PET-OMAD-S (machine-learned potential) predicts that Mg₃ZnSeTe₃ (Cm, #8) (ε_biax = +1.5% in the (100) plane, all other strains zero) has an E_strain of 3.751 meV atom⁻¹ and a mean biaxial stress (tension positive) of 1.290 GPa.

DFT (PBEsol) predicts that zinc(II) sulfide (ZnS) (P3m1, #156) (ε_biax = -1.5% in the (101̄0) plane, all other strains zero) has an E_strain of 5.121 meV atom⁻¹ and a mean biaxial stress (tension positive) of -2.937 GPa.

DFT (PBEsol) gives wurtz-kesterite Ag₂ZnSiS₄ (uniaxial strain ε = -2% along [001]) an E_strain of 1.423 meV atom⁻¹ and a uniaxial stress σ (positive in tension) of -1.103 GPa.

r2SCAN meta-GGA predicts that Ag₂BiAsO₆ (C2, #5) (uniaxial strain ε = -1.2% along [100]) has an E_strain of 0.912 meV atom⁻¹ and a uniaxial stress σ (positive in tension) of -1.717 GPa.

mBEEF predicts that YNbN₂ (P6₃/mmc, #194) (+1.5% (0001) biaxial strain) has an E_strain of 8.171 meV atom⁻¹ and a mean biaxial stress (tension positive) of 7.566 GPa.

DFT (PBEsol) gives MgLiCuSnS₄ (I4̄, #82) (+3% (001) biaxial strain) an E_strain of 6.271 meV atom⁻¹ and a mean biaxial stress (tension positive) of 1.566 GPa.

MACE-MPA-0 (machine-learned potential) gives RuCoNiAl₃ (P4mm, #99) (-2% (110) biaxial strain) an E_strain of 12.47 meV atom⁻¹ and a mean biaxial stress (tension positive) of -8.435 GPa.

DFT (PBEsol) predicts that NiAs-type MgSe (P63/mmc) (-1.5% biaxial strain in the (0001) plane) has an E_strain of 4.473 meV atom⁻¹ and a mean biaxial stress (tension positive) of -2.353 GPa.

DFT (PBEsol) gives K₂CuIrH₆ (P3̄m1, #164) (+1% (0001) biaxial strain) an E_strain of 0.280 meV atom⁻¹ and a mean biaxial stress (tension positive) of 0.523 GPa.

r2SCAN meta-GGA predicts that RbLiCdO₂ (C2/m, #12) (+2% (001) biaxial strain) has an E_strain of 4.238 meV atom⁻¹ and a mean biaxial stress (tension positive) of 2.045 GPa.

PET-OMAD-S (machine-learned potential) predicts that Mg₂Y₃Sc (P4/mmm, #123) (uniaxial strain ε = -3% along [100]) has an E_strain of 1.274 meV atom⁻¹ and a uniaxial stress σ (positive in tension) of -0.599 GPa.

PET-OMat-S (machine-learned potential) gives SrCaSb₄ (P1̄, #2) (+0.5% (001) biaxial strain) an E_strain of 0.334 meV atom⁻¹ and a mean biaxial stress (tension positive) of 0.344 GPa.